Simulation summary

We ran HSE06-D3(BJ)//r2SCAN+rVV10 on the reaction SiHCl* → SiCl* + H* (decomposition of an adsorbed fragment; the group's H moves to a surface Si atom that is two bonds from its site) bridging the two atoms of one dimer (Si and Si) on (001)-(2×1) surface of Si, clean away from the reaction site (periodic surface cell, 2.36 nm²) (remark: r2SCAN+rVV10 missed its lab check on barriers; the path was followed in a higher electronic state) and found that its activation energy is 1.13 eV and its backward reaction barrier is 1.13 eV.

We ran r2SCAN+rVV10 on the etch step (*O)SiF3 + *Si-F → *O-*Si + SiF4(g) (SiF4 leaving, with a neighbour's F; once the site has reacted with 2 HF) on α-cristobalite SiO2(101) with 4.9 × 10¹⁴ F atoms per cm² (1.63 nm^2 surface supercell) (remark: this method missed its lab check on barriers; a lower path may exist) and found that its activation energy is 3.03 eV and its backward barrier from the adsorbed product state is 0.36 eV.

We ran ωB97M-V//r2SCAN+rVV10 with a CCSD(T) cluster correction on the reaction Si-H* + ZrCl4 → Si-ZrCl3* + HCl (ligand exchange on a hydrogen-ended surface) on H-terminated Si0.5Ge0.5(100)-(2×1) with one H per dimer atom (periodic surface cell, 1.22 nm²) (remark: not checked against measurements; one random arrangement of the alloy) and found that its energy barrier measured from the adsorbed state is 1.75 eV, its apparent activation energy (TS relative to the separated reactants) is 1.13 eV, its backward barrier from the adsorbed products is 0.23 eV and its overall activation energy, largest rise from any state to a later one, with desorption included is 1.87 eV.

When the reaction O-H* + Sn(NMe2)4 → O-Sn(NMe2)3* + HNMe2 (first ligand exchange) on hydroxylated monoclinic HfO2(001), with 7.6 bridging OH per nm² (1.06 nm² cell) is calculated with r2SCAN+rVV10 (remark: this method missed its lab check on barriers; a barrierless path may exist; crowded by its periodic images), the energy barrier measured from the adsorbed state is 0.01 eV, the apparent activation energy (TS relative to the separated reactants) is -2.13 eV and the backward barrier from the adsorbed products is 0.17 eV.